First-principles data

OH-terminated monoclinic HfO2(-111) (2.3 terminal and 2.3 bridging OH nm⁻²), reaction Hf(NEtMe)4 → Hf(NEtMe)3* + NEtMe* (with further changes of bonds; Hf(NEtMe)4 = tetrakis(ethylmethylamido)hafnium), 1.31 nm² cell
functional: optB88-vdW//r²SCAN+rVV10
remark: not checked against measurements; other bonds change too
reaction energy (from the separated reactants to the adsorbed products, with the surface annealed): -3.32 eV

clean TiN(100), reaction [C4H4N]* + Mo(CO)6 → [C4H4N]Mo(CO)5* + CO at a full inhibitor layer of pyrrole (bound by pyrrole → C4H4N* + ½ H2; 3.9 per nm²), less one molecule per cell,, 1.78 nm² cell
functional: optB88-vdW//r²SCAN+rVV10
remark: not checked against measurements
reaction energy (from the separated reactants to the adsorbed products): 0.14 eV

Ru(0001)-(2×2)-O (0.25 ML, hcp sites), reaction [C6H5N]* + Hf(NMe2)4 → NMe2* + [C6H5N]Hf(NMe2)3 (Hf(NMe2)4 = tetrakis(dimethylamido)hafnium) at a full inhibitor layer of aniline (bound by aniline → C6H6N* + ½ H2; 4.0 per nm²), less one molecule per cell,, 1.76 nm² cell
functional: rev-vdW-DF2//r²SCAN+rVV10
remark: not checked against measurements; what leaves is a radical
reaction energy (from the separated reactants to the separated products): 1.85 eV

clean W(110), reaction Hf(NMe2)4 → C8H23HfN4* + H* (by C-H scission; Hf(NMe2)4 = tetrakis(dimethylamido)hafnium) at a full inhibitor layer of (dimethylamino)dimethyl(3,3,3-trifluoropropyl)silane (bound by SiMe2(C2H4CF3)(NMe2) → SiC6H13NF3* + CH3*; 1.3 per nm²), 1.48 nm² cell
functional: r²SCAN+rVV10
remark: not checked against measurements; the inhibitors move aside, over an unknown barrier
reaction energy (from the separated reactants to the adsorbed products): -1.25 eV

methylated amorphous SiO2 (a model of SiOCH), with 2.8 Si-CH3 and 1.4 OH per nm², reaction O-[C3H9Si]* + SiH(NMe2)3 → O-SiH(NMe2)2* + [C3H9Si]NMe2 (SiH(NMe2)3 = tris(dimethylamino)silane) at a full inhibitor layer of (dimethylamino)trimethylsilane (bound by SiMe3(NMe2) + H* → SiC3H9* + C2H7N; 0.7 per nm²), 1.45 nm² cell
functional: ωB97M-V//r²SCAN+rVV10
remark: not checked against measurements; one patch of a glass that a learned potential made; the slab may have a lower form
reaction energy (from the separated reactants to the adsorbed products): -0.50 eV
reaction energy (from the separated reactants to the separated products): -0.12 eV

bare Cu(111), reaction [C5H7O2]* + CoCp(CO)2 → [C5H7O2]Co(C5H5)(CO)* + CO (CoCp(CO)2 = dicarbonyl(cyclopentadienyl)cobalt) at a full inhibitor layer of acetylacetone (enol) (bound by Hacac → C5H7O2* + ½ H2; 2.7 per nm²), 1.48 nm² cell
functional: r²SCAN+rVV10
remark: not checked against measurements
reaction energy (from the separated reactants to the adsorbed products): 1.20 eV
reaction energy (from the separated reactants to the separated products): 1.67 eV

OH-terminated wurtzite ZnO(0001) with a bridging hydroxyl density of 5.6 nm⁻², reaction O-H* + HfCp(NMe2)3 → O-Hf(C5H5)(NMe2)2* + HNMe2 (HfCp(NMe2)3 = (cyclopentadienyl)tris(dimethylamido)hafnium), 1.08 nm² cell
functional: HSE06-D3(BJ)//r²SCAN+rVV10
remark: not checked against measurements; other bonds change too; the polar slab has an unscreened field
reaction energy (from the separated reactants to the adsorbed products): -2.73 eV
reaction energy (from the separated reactants to the separated products): -2.50 eV
desorption energy of the gaseous product: 0.23 eV

hydroxylated m-ZrO2(-111) surface (4.5 bridging OH/nm²), reaction Ru(tmm)(CO)3 → Ru(tmm)(CO)2* + CO (Ru(tmm)(CO)3 = tricarbonyl(trimethylenemethane)ruthenium) at a full inhibitor layer of ethanol (bound by EtOH + OH* → C2H5O* + H2O; 4.5 per nm²), 1.33 nm² cell
functional: ωB97M-V//r²SCAN+rVV10
remark: not checked against measurements; other bonds change too
reaction energy (from the separated reactants to the adsorbed products): 2.15 eV
reaction energy (from the separated reactants to the separated products): 1.37 eV

H-terminated Si(110) (one H per top-layer Si atom), reaction Si-H* + HfCp(NMe2)3 → Si-Hf(C5H5)(NMe2)2* + HNMe2 (HfCp(NMe2)3 = (cyclopentadienyl)tris(dimethylamido)hafnium), 1.25 nm² cell
functional: optB88-vdW//r²SCAN+rVV10
remark: not checked against measurements
reaction energy (from the separated reactants to the separated products): 0.08 eV

amorphous MoO3 with 4.1 OH/nm² (model of the native oxide on Mo), reaction O-H* + Ru(EtCp)(dmpd) → O-Ru(dmpd)* + EtCpH (Ru(EtCp)(dmpd) = (2,4-dimethylpentadienyl)(ethylcyclopentadienyl)ruthenium), 1.46 nm² cell
functional: HSE06-D3(BJ)//r²SCAN+rVV10
remark: not checked against measurements; one patch of a glass that a learned potential made
reaction energy (from the separated reactants to the adsorbed products): -0.76 eV
reaction energy (from the separated reactants to the separated products): 0.38 eV
desorption energy of the gaseous product: 1.14 eV